DFT results

* polar o-phase (Pca21) Hf0.5Zr0.5O2 (011) film with 8 layers of metal ions and vacuum on both sides, P ∥ c, alternating Hf/Zr planes, 1 × (OH⁻ on the P+ face, H⁺ on the P− face) adsorbed per 37 Å²: one-shot HSE06 on r²SCAN+rVV10 orbitals and geometries (remark: not checked against measurements; rough, as the bare film leaves this phase) H2O adsorption energy per pair of charges placed on the faces, relative to the clean slab (negative if exothermic) -0.778 eV
* freestanding ZrO2 membrane with (001) faces and 4 cation layers, derived from the tetragonal P42/nmc polymorph, indexed with a = 3.6 Å, b = 3.6 Å, c = 5.2 Å, coverage of 2 H2O per 26 Å² on each surface: r²SCAN on r²SCAN+rVV10 geometries (remark: the same calculation in r2SCAN+rVV10 missed its lab check; the film left that phase as it relaxed, and what it became depends on the search) binding energy per adsorbed H2O relative to the pristine film (negative for favorable binding) -1.264 eV
* unsupported c-HfO2(111) film (P-43m, 5 cation layers), with 2 adsorbed H2O per face in a 44 Å² surface unit cell: PBEsol on r²SCAN+rVV10 geometries (remark: the same calculation in r2SCAN+rVV10 missed its lab check; the film left that phase as it relaxed, and what it became depends on the search; the bare film was held to its symmetry) binding energy per adsorbed H2O relative to the pristine film (negative for favorable binding) -1.489 eV
* a free-standing (0001) film of 3 cation layers cut from wurtzite (P63mc) ZnO, 2×2 cell, with 1 × (O²⁻ added on the positive face and O²⁻ taken off on the negative face) per 36 Å² cell: LDA on r²SCAN+rVV10 geometries (remark: not checked against measurements; rough, as the bare film leaves this phase) (E − E_bare)/N for N charge pairs placed on the film's surfaces 3.085 eV